Computed values

formula	case	functional	remark	E_a (from the adsorbed state) [eV]
hydroxylated α-quartz SiO₂(101̄0) with 7.6 vicinal silanols nm⁻²	etch step (*O)3Si(OH) + HF(g) + NH3(g) → (*O)2SiF(OH) + *OH + NH3(g) (HF breaking the Si-O back bond, with NH3 as the proton's relay), 1.31 nm² cell	r2SCAN+rVV10	this method missed its lab check on barriers; a higher saddle may lie on the way; a proton is already shared or passed in the adsorbed state	1.77